Computed values

According to MACE-MPA-0 (machine-learned potential), Fe2Pd4Ni5 [C2/m] has a volume of 12.9 Å³ per atom.

According to r2SCAN+rVV10, a (100) slab of HfMoO4 [Cmmm, orthorhombic] (thickness t = 6.7 Å) has a calculated Eg of 0.00 eV.

According to PBEsol, In6AlP5Sb2 [R3m, rhombohedral] has a Voigt–Reuss–Hill shear modulus of 26.63 GPa, a Young's modulus E in the Hill approximation of 69.40 GPa, a C11 of 97.04 GPa, a C12 of 42.18 GPa and a C13 of 34.55 GPa.

According to mBEEF, a (101) slab of MnAl [P4/mmm, tetragonal] (thickness t = 12.8 Å) has a vacuum work function of 4.77 eV.

According to r2SCAN+D4, a (010) slab of SrBiO2Cl [P21/m, monoclinic] (thickness t = 4.2 Å) has a VBM depth below vacuum of 6.00 eV.

At the r2SCAN+rVV10 level, an As atom occupying an O lattice site (As_O) (site 1 of 3) in brownmillerite Ca2Al2O5 (10% As substitution) shows a calculated max. energy gap near EF of 1.725 eV and a calculated ε(lowest unoccupied) − ε(highest occupied) of 0.659 eV.

At the PBEsol level, Cd substituting for In in Rh7In [Fm-3m] (1 in 4) shows an energy of substitution of 0.87 eV.

At the r2SCAN+SOC level, a neutral Zn vacancy (V_Zn) (site 2 of 3) in Sr5Zn6 [Cmmm, orthorhombic] (supercell size: 33 atoms) shows a DOS near EF (about ±0.4 eV) of 0.809 states/eV per atom.